Simulation summary

transition-state theory with Eckart tunneling on r2SCAN-D4//ωB97X-D3(BJ) gives the gas-phase ligand exchange MoH2(EtCp)2 + Al(CH3)3 → MoH(EtCp)2(CH3) + AlH(CH3)2 (remark: not checked against measurements) a log10 rate constant (cm3 molecule-1 s-1, 100 °C, high-P limit) of -35.7, a log10 rate constant (cm3 molecule-1 s-1, 200 °C, high-P limit) of -31.5, a log10 rate constant (cm3 molecule-1 s-1, 300 °C, high-P limit) of -28.7 and a log10 rate constant (cm3 molecule-1 s-1, 400 °C, high-P limit) of -26.7.
transition-state theory with Eckart tunneling on r2SCAN-D4//ωB97X-D3(BJ) gives the gas-phase protolysis WCl4F + HF → WCl3F2 + HCl (remark: the same calculation in ωB97M-V missed its lab check on rates; strong spin-orbit coupling is left out) a log10 rate constant (cm3 molecule-1 s-1, 100 °C, high-P limit) of -11.5, a log10 rate constant (cm3 molecule-1 s-1, 200 °C, high-P limit) of -11.8, a log10 rate constant (cm3 molecule-1 s-1, 300 °C, high-P limit) of -12.0 and a log10 rate constant (cm3 molecule-1 s-1, 400 °C, high-P limit) of -12.1.
transition-state theory with Eckart tunneling on PBE0-D3(BJ)//ωB97X-D3(BJ) gives the homogeneous gas-phase protolytic reaction between SiF4 and HBr producing SiBrF3 and HF (remark: the same calculation in ωB97M-V missed its lab check on rates) a log10 rate constant (cm3 molecule-1 s-1, 100 °C, high-P limit) of -33.6, a log10 rate constant (cm3 molecule-1 s-1, 200 °C, high-P limit) of -29.1, a log10 rate constant (cm3 molecule-1 s-1, 300 °C, high-P limit) of -26.1 and a log10 rate constant (cm3 molecule-1 s-1, 400 °C, high-P limit) of -24.0.
transition-state theory with Eckart tunneling on PW6B95-D3(BJ)//ωB97X-D3(BJ) predicts that the gas-phase oxidative addition Ru(CH2CHCHCH2)(CO)2 + CH4 → RuH(CH2CHCHCH2)(CH3)(CO)2 (remark: the same calculation in ωB97M-V missed its lab check on rates; may be far slower at low pressure) has a log10 rate constant (cm3 molecule-1 s-1, 100 °C, high-P limit) of -23.8, a log10 rate constant (cm3 molecule-1 s-1, 200 °C, high-P limit) of -21.6, a log10 rate constant (cm3 molecule-1 s-1, 300 °C, high-P limit) of -20.1 and a log10 rate constant (cm3 molecule-1 s-1, 400 °C, high-P limit) of -19.0.
transition-state theory with Eckart tunneling on PBE0-D3(BJ)//ωB97X-D3(BJ) predicts that the gas-phase ligand exchange TaCl5 + GeH4 → TaHCl4 + GeH3Cl (remark: not checked against measurements) has a log10 rate constant (cm3 molecule-1 s-1, 100 °C, high-P limit) of -25.1, a log10 rate constant (cm3 molecule-1 s-1, 200 °C, high-P limit) of -22.5, a log10 rate constant (cm3 molecule-1 s-1, 300 °C, high-P limit) of -20.8 and a log10 rate constant (cm3 molecule-1 s-1, 400 °C, high-P limit) of -19.6.
transition-state theory with Eckart tunneling on PBE0-D3(BJ)//ωB97X-D3(BJ) predicts that the gas-phase protolysis Ti(CH3O)2Br2 + CH3OH → Ti(CH3O)3Br + HBr (remark: the same calculation in ωB97M-V missed its lab check on rates) has a log10 rate constant (cm3 molecule-1 s-1, 100 °C, high-P limit) of -15.0, a log10 rate constant (cm3 molecule-1 s-1, 200 °C, high-P limit) of -15.0, a log10 rate constant (cm3 molecule-1 s-1, 300 °C, high-P limit) of -15.0 and a log10 rate constant (cm3 molecule-1 s-1, 400 °C, high-P limit) of -14.9.
transition-state theory with Eckart tunneling on PW6B95-D3(BJ)//ωB97X-D3(BJ) predicts that the homogeneous gas-phase protolytic reaction between IrF6 and PH3 producing Ir(PH2)F5 and HF (remark: the same calculation in ωB97M-V missed its lab check on rates; needs a change of spin, so may be far slower; a path in another spin may be far faster; strong spin-orbit coupling is left out) has a log10 of the second-order rate constant (cm^3 molecule^-1 s^-1) for the S = 3/2 pathway at 100 °C in the infinite-pressure limit of -14.4, a log10 of the second-order rate constant (cm^3 molecule^-1 s^-1) for the S = 3/2 pathway at 200 °C in the infinite-pressure limit of -13.6, a log10 of the second-order rate constant (cm^3 molecule^-1 s^-1) for the S = 3/2 pathway at 300 °C in the infinite-pressure limit of -13.0 and a log10 of the second-order rate constant (cm^3 molecule^-1 s^-1) for the S = 3/2 pathway at 400 °C in the infinite-pressure limit of -12.6.
transition-state theory with Eckart tunneling on PW6B95-D3(BJ)//ωB97X-D3(BJ) gives the gas-phase insertion MoCp2Cl2 + SiH2 → Mo(SiH2Cl)Cp2Cl (remark: the same calculation in ωB97M-V missed its lab check on rates; spin-contaminated; overstated, as the saddle lies below the reactants; may be far slower at low pressure) a log10 rate constant (cm3 molecule-1 s-1, 100 °C, high-P limit) of -9.4, a log10 rate constant (cm3 molecule-1 s-1, 200 °C, high-P limit) of -9.7, a log10 rate constant (cm3 molecule-1 s-1, 300 °C, high-P limit) of -10.4 and a log10 rate constant (cm3 molecule-1 s-1, 400 °C, high-P limit) of -11.0.
transition-state theory with Eckart tunneling on PW6B95-D3(BJ)//ωB97X-D3(BJ) (ωB97X-V for some structures) gives the gas-phase ligand-exchange reaction WBr5 + Al(CH3)3 → W(CH3)Br4 + Al(CH3)2Br (remark: not checked against measurements; part of the path wasn't followed, so the barrier may be higher; overstated, as the saddle lies below the reactants; strong spin-orbit coupling is left out) a log10 rate constant (cm3 molecule-1 s-1, 100 °C, high-P limit) of -10.4, a log10 rate constant (cm3 molecule-1 s-1, 200 °C, high-P limit) of -11.4, a log10 rate constant (cm3 molecule-1 s-1, 300 °C, high-P limit) of -12.0 and a log10 rate constant (cm3 molecule-1 s-1, 400 °C, high-P limit) of -12.4.
transition-state theory with Eckart tunneling on PBE0-D3(BJ)//ωB97X-D3(BJ) gives the homogeneous gas-phase protolytic reaction between SiH(CH3)2(NH2) and NH3 producing SiH(CH3)(NH2)2 and CH4 (remark: the same calculation in ωB97M-V missed its lab check on rates) a log10 rate constant (cm3 molecule-1 s-1, 100 °C, high-P limit) of -37.9, a log10 rate constant (cm3 molecule-1 s-1, 200 °C, high-P limit) of -32.9, a log10 rate constant (cm3 molecule-1 s-1, 300 °C, high-P limit) of -29.6 and a log10 rate constant (cm3 molecule-1 s-1, 400 °C, high-P limit) of -27.2.
transition-state theory with Eckart tunneling on ωB97M-V//ωB97X-D3(BJ) gives the gas-phase reaction Al(CH3CH(CH3)O)(CH3)2 + F → Al(CH3C(CH3)O)(CH3)2 + HF, an abstraction (remark: in ωB97M-V at 300 °C it's limited by collisions, so only an upper bound; overstated, as the saddle lies below the reactants; the pair may be trapped as a complex) a log10 rate constant (cm3 molecule-1 s-1, 100 °C, high-P limit) of -9.3, a log10 rate constant (cm3 molecule-1 s-1, 200 °C, high-P limit) of -9.2, a log10 rate constant (cm3 molecule-1 s-1, 300 °C, high-P limit) of -9.2 and a log10 rate constant (cm3 molecule-1 s-1, 400 °C, high-P limit) of -9.1.
transition-state theory with Eckart tunneling on ωB97M-V//ωB97X-D3(BJ) gives the homogeneous gas-phase protolytic reaction between ZrCl3F and HF producing ZrCl2F2 and HCl (remark: this method missed its lab check on rates) a log10 rate constant (cm3 molecule-1 s-1, 100 °C, high-P limit) of -12.8, a log10 rate constant (cm3 molecule-1 s-1, 200 °C, high-P limit) of -12.8, a log10 rate constant (cm3 molecule-1 s-1, 300 °C, high-P limit) of -12.8 and a log10 rate constant (cm3 molecule-1 s-1, 400 °C, high-P limit) of -12.8.
transition-state theory with Eckart tunneling on PW6B95-D3(BJ)//ωB97X-D3(BJ) predicts that the gas-phase abstraction Rh(Me-amd)(CO)2 + O → Rh(CH3NC(CH2)NCH3)(CO)2 + OH (Me-amd: N,N'-dimethylacetamidinate) (remark: not checked against measurements; overstated, as the saddle lies below the reactants) has a log10 rate constant (cm3 molecule-1 s-1, 100 °C, high-P limit) of -9.9, a log10 rate constant (cm3 molecule-1 s-1, 200 °C, high-P limit) of -10.5, a log10 rate constant (cm3 molecule-1 s-1, 300 °C, high-P limit) of -11.0 and a log10 rate constant (cm3 molecule-1 s-1, 400 °C, high-P limit) of -11.3.
transition-state theory with Eckart tunneling on PBE0-D3(BJ)//ωB97X-D3(BJ) gives the homogeneous gas-phase protolytic reaction between WF3I3 and HI producing WF2I4 and HF (remark: the same calculation in ωB97M-V missed its lab check on rates) a log10 rate constant (cm3 molecule-1 s-1, 100 °C, high-P limit) of -24.6, a log10 rate constant (cm3 molecule-1 s-1, 200 °C, high-P limit) of -22.4, a log10 rate constant (cm3 molecule-1 s-1, 300 °C, high-P limit) of -21.0 and a log10 rate constant (cm3 molecule-1 s-1, 400 °C, high-P limit) of -20.0.
transition-state theory with Eckart tunneling on PW6B95-D3(BJ)//ωB97X-D3(BJ) gives the gas-phase ligand-exchange reaction BBr(CH3)2 + Al(CH3)3 → B(CH3)3 + Al(CH3)2Br (remark: not checked against measurements; overstated, as the saddle lies below the reactants) a log10 rate constant (cm3 molecule-1 s-1, 100 °C, high-P limit) of -12.9, a log10 rate constant (cm3 molecule-1 s-1, 200 °C, high-P limit) of -13.4, a log10 rate constant (cm3 molecule-1 s-1, 300 °C, high-P limit) of -13.6 and a log10 rate constant (cm3 molecule-1 s-1, 400 °C, high-P limit) of -13.8.
transition-state theory with Eckart tunneling on PW6B95-D3(BJ)//ωB97X-D3(BJ) predicts that the gas-phase ligand-exchange reaction SiH(CH2CH3)2(CH3) + Zn(C2H5)2 → SiH(CH2CH3)3 + Zn(C2H5)(CH3) (remark: not checked against measurements) has a log10 rate constant (cm3 molecule-1 s-1, 100 °C, high-P limit) of -41.3, a log10 rate constant (cm3 molecule-1 s-1, 200 °C, high-P limit) of -36.2, a log10 rate constant (cm3 molecule-1 s-1, 300 °C, high-P limit) of -32.8 and a log10 rate constant (cm3 molecule-1 s-1, 400 °C, high-P limit) of -30.4.